crystal & space group & experiment & theory & result \\
\hline
olivine LiScGeO4 & - & - & the RPA on formation and cohesion (on PBEsol's orbitals) & cohesive energy by the RPA 5.32 eV per atom; formation energy by the RPA -2.69 eV per atom \\
YCo2Si2 & I4/mmm & - & the RPA on formation and cohesion (on PBEsol's orbitals) & cohesive energy by the RPA 5.04 eV per atom \\
CsLi(NH2)2 & P6222 & - & the RPA on formation and cohesion (on PBE's orbitals) & cohesive energy by the RPA 3.09 eV per atom; formation energy by the RPA -0.45 eV per atom \\
Be2PN3 & Cc & - & the RPA on formation and cohesion (on PBEsol's orbitals) & cohesive energy by the RPA 5.11 eV per atom; formation energy by the RPA -1.07 eV per atom \\
GaSb & - & cohesive energy = 580 kJ/mol (zinc blende), formation enthalpy = -43.9 kJ/mol, or -0.227 eV/atom (zincblende, 300 K) & the RPA on formation and cohesion (on PBEsol's orbitals) & cohesive energy by the RPA 2.90 eV per atom; formation energy by the RPA -0.22 eV per atom \\
gamma-Y2Si2O7 & P21/c & - & the RPA on formation and cohesion (on PBEsol's orbitals) & cohesive energy by the RPA 6.53 eV per atom; formation energy by the RPA -3.49 eV per atom \\
TiPd2Al3 & P4/mmm & - & the RPA on formation and cohesion (on PBEsol's orbitals) & cohesive energy by the RPA 4.25 eV per atom \\
Heusler Au2ZrIn & - & - & the RPA on formation and cohesion (on PBEsol's orbitals) & cohesive energy by the RPA 4.21 eV per atom \\
KNa5Bi2 & R-3m & - & the RPA on formation and cohesion (on PBEsol's orbitals) & cohesive energy by the RPA 1.84 eV per atom; formation energy by the RPA -0.48 eV per atom \\
BaSb & P-6m2 & - & the RPA on formation and cohesion (on PBEsol's orbitals) & cohesive energy by the RPA 3.37 eV per atom; formation energy by the RPA -1.14 eV per atom \\
FeB-type ZrSi & - & - & the RPA on formation and cohesion (on PBEsol's orbitals) & cohesive energy by the RPA 6.11 eV per atom \\
Pd2InGa & P63/mmc & - & the RPA on formation and cohesion (on PBEsol's orbitals) & cohesive energy by the RPA 3.63 eV per atom \\
Au2TiAl & Fm-3m & - & the RPA on formation and cohesion (on PBEsol's orbitals) & cohesive energy by the RPA 3.97 eV per atom \\
ScZrN2 & I41/amd & - & the RPA on formation and cohesion (on PBE's orbitals) & cohesive energy by the RPA 6.76 eV per atom; formation energy by the RPA -1.97 eV per atom \\
CaZn2Si2 & I4/mmm & - & the RPA on formation and cohesion (on PBEsol's orbitals) & cohesive energy by the RPA 2.72 eV per atom; formation energy by the RPA -0.25 eV per atom \\
KSn2Br5 & I4/mcm & - & the RPA on formation and cohesion (on PBEsol's orbitals) & cohesive energy by the RPA 2.67 eV per atom \\
BaGaSn & P3m1 & - & the RPA on formation and cohesion (on PBEsol's orbitals) & cohesive energy by the RPA 3.14 eV per atom \\
Cs3(B12H12)Br & R-3m & - & the RPA on formation and cohesion (on PBE's orbitals) & cohesive energy by the RPA 4.01 eV per atom; formation energy by the RPA -0.53 eV per atom \\
Ti2Al3 & P4/m & - & the RPA on formation and cohesion (on PBEsol's orbitals) & cohesive energy by the RPA 4.09 eV per atom \\
wurtzite CuH & - & formation enthalpy = 5.1 kcal/mol (298 K) & the RPA on formation and cohesion (on PBE's orbitals) & cohesive energy by the RPA 2.65 eV per atom; formation energy by the RPA 0.13 eV per atom \\
L10 TiGa & - & - & the RPA on formation and cohesion (on PBEsol's orbitals) & cohesive energy by the RPA 4.02 eV per atom \\
TcAl12 & Im-3 & - & the RPA on formation and cohesion (on PBEsol's orbitals) & cohesive energy by the RPA 3.67 eV per atom; formation energy by the RPA -0.18 eV per atom \\
CsSrSb & P4/nmm & - & the RPA on formation and cohesion (on PBEsol's orbitals) & cohesive energy by the RPA 2.56 eV per atom; formation energy by the RPA -0.94 eV per atom \\
orthorhombic CaSnO3 & - & - & the RPA on formation and cohesion (on PBEsol's orbitals) & cohesive energy by the RPA 4.85 eV per atom \\